{"formula": "orthorhombic Hf0.5Zr0.5O2(100) on amorphous SiO2", "case": "Zr atom (bonded to 7 O at 2.10 to 2.35 Å; 3.8 Å from the defect's centre; 1.3 Å into the orthorhombic Hf0.5Zr0.5O2 from the interface) at an O vacancy with added N (charge +5; 1.4 Å into the amorphous SiO2 from the interface) in a stack", "xc": "HSE06 ΔSCF", "remark": "atoms' shifts narrowly missed their lab check; one small model of the interface; the alloy is an ordered stand-in; includes a wider rearrangement of the stack; atoms move off their sites", "chemical shift of the Zr 3d line relative to its mean in defect-free orthorhombic Hf₀.₅Zr₀.₅O₂ [eV]": 1.47}
{"formula": "Hf₀.₅Zr₀.₅O₂ on SiO₂/Si(001)", "case": "Zr atom (bonded to 5 O at 2.00 to 2.37 Å and 1 H at 2.28 Å; bonded to the added H; 4.8 Å into the amorphous Hf0.5Zr0.5O2 from the SiO2/Hf0.5Zr0.5O2 interface nearest the channel's upper face) at interstitial H (charge -1; 4.4 Å into the amorphous Hf0.5Zr0.5O2 from the SiO2/Hf0.5Zr0.5O2 interface nearest the channel's lower face) in a stack", "xc": "HSE06 ΔSCF", "remark": "atoms' shifts narrowly missed their lab check; one small model of the interface; includes a wider rearrangement of the stack; a final state kept from drawing electrons into an empty level", "Zr 3d XPS peak shift toward higher binding energy from the average position inside the amorphous Hf₀.₅Zr₀.₅O₂ before the defect is introduced [eV]": -0.19}
{"formula": "ZrSiO4", "sg": "I41/amd", "case": "vacancy of O next to a vacancy of Zr, charge 0, atom: Zr with 7 O at 1.97 to 2.24 Å, 3.7 Å from the defect", "xc": "r2SCAN ΔSCF", "remark": "such values missed their lab check, which had only other elements", "ΔEB(Zr 3d) relative to the perfect crystal [eV]": -0.31, "initial-state Zr 3d binding-energy shift with respect to the pristine crystal [eV]": -0.40, "core-hole screening component of the zirconium 3d XPS chemical shift vs. the defect-free crystal [eV]": 0.09}
{"formula": "ordered Hf₀.₅Zr₀.₅O₂", "sg": "Pc, No. 7", "case": "Ta(Hf)–Vac(Zr) center, polar orthorhombic phase, Hf and Zr in alternate (001) planes, charge -1, atom: Zr with 6 O at 2.00 to 2.27 Å, 3.8 Å from the defect", "xc": "r2SCAN ΔSCF", "remark": "such values missed their lab check, which had only other elements", "ΔEB(Zr 3d) relative to the perfect crystal [eV]": -0.05, "initial-state Zr 3d binding-energy shift with respect to the pristine crystal [eV]": -0.05, "core-hole screening component of the zirconium 3d XPS chemical shift vs. the defect-free crystal [eV]": 0.00}
{"formula": "amorphous Al₂O₃ with an amorphous ZrO₂ overlayer", "case": "Zr atom (bonded to 1 H at 2.01 Å and 7 O at 2.08 to 2.48 Å; bonded to the added H; 4.9 Å into the amorphous ZrO2 from the interface) at interstitial H (charge -1; 5.2 Å into the amorphous ZrO2 from the interface) in a stack", "xc": "PBEsol ΔSCF on HSE06 geometries", "remark": "atoms' shifts narrowly missed their lab check; one small model of the interface; includes a wider rearrangement of the stack", "Zr 3d XPS peak shift toward higher binding energy from the average position inside the amorphous ZrO₂ before the defect is introduced [eV]": -0.45, "initial-state contribution to the Zr 3d core-level shift relative to the mean line position inside defect-free amorphous ZrO₂ [eV]": -0.32, "screening contribution to the Zr 3d binding-energy shift with respect to the average inside the a-ZrO₂ without the defect [eV]": -0.13}
{"formula": "baddeleyite-type HfO₂", "case": "S(O)–Zr(Hf) center, charge 0, on the O site with 3 Hf at 2.04 to 2.14 Å, atom: Zr with 6 O at 2.04 to 2.28 Å and 1 S at 2.55 Å, part of the defect", "xc": "HSE06 ΔSCF on r2SCAN geometries", "remark": "such values missed their lab check, which had only other elements", "Zr 3d XPS chemical shift vs. Zr on the Hf site (q = 0) [eV]": -0.17}
{"formula": "baddeleyite (ZrO₂)", "case": "Hf(Zr)–Hᵢ center, charge +1, atom: Zr with 7 O at 2.04 to 2.25 Å, 2.7 Å from the defect", "xc": "PBEsol ΔSCF on r2SCAN geometries", "remark": "such values missed their lab check, which had only other elements", "ΔEB(Zr 3d) relative to the perfect crystal [eV]": 0.34}
{"formula": "A-La₂O₃", "case": "Zr(La)–Vac(La) center, charge -2, atom: Zr with 5 O at 2.00 to 2.17 Å, part of the defect", "xc": "r2SCAN ΔSCF", "remark": "such values missed their lab check, which had only other elements", "Zr 3d XPS chemical shift vs. Zr on the La site (q = +1) [eV]": -0.59, "initial-state component of the Zr 3d XPS chemical shift, referenced to zirconium substituting for lanthanum in the +1 charge state [eV]": -0.67, "core-hole screening contribution to the Zr 3d binding-energy shift with respect to substitutional Zr_La with charge +1 [eV]": 0.08}